{"formula": "ordered Zr0.5Hf0.5Pd", "sg": "#65", "xc": "DFT (LDA)", "electronic DOS in a window of about ±0.4 eV centered on the Fermi energy [states/eV per atom]": 0.929}
{"formula": "Cr6Ge6Ho", "sg": "#191", "xc": "DFT (PBEsol)", "electronic DOS in a window of about ±0.4 eV centered on the Fermi energy [states/eV per atom]": 1.113, "degree of spin polarisation around EF [%]": -28.52, "maximum spin magnetic moment on a single atom [Bohr magnetons]": 3.676}